Computed values

| crystal | system | theory | remark | overall energy barrier, desorption included (largest energy rise from any state to any later state) [eV] |
|---|---|---|---|---|
| fluorinated monoclinic ZrO2(-111), with 18.0 F per nm² | ligand transfer F* + TiCl4 → Cl* + TiFCl3, which hands Cl to a top Zr atom (originally bonded to 5 F and 3 O), 1.33 nm² cell | rev-vdW-DF2//r2SCAN+rVV10 | r2SCAN+rVV10 missed its lab check on barriers; a higher saddle may lie on the way; a lower path may exist; other bonds change too; the product has a lower form; the starting site has a lower form; the surface is metastable, as it has a lower form | 1.48 |